Calculated properties

A gain peak (mostly the O-H stretch of OH bonded to Si) in the infrared difference spectrum (after less before, reacting groups only, field normal to the surface, 20 cm-1 line width) of the step O-SiMe3* + SiH2Cl2 → O-SiH2Cl* + SiMe3Cl (earlier: SiMe3(NMe2) binds at O-H and loses NMe2 as HNMe2) on α-cristobalite SiO2(101) surface with 4.9 single silanol groups per nm² (1.6 nm² cell) was studied in r²SCAN+rVV10 (remark: not checked against measurements; the product may have lower forms), where its increase in IIR per cell, reported as one line of the same peak amplitude equals 27 km/mol.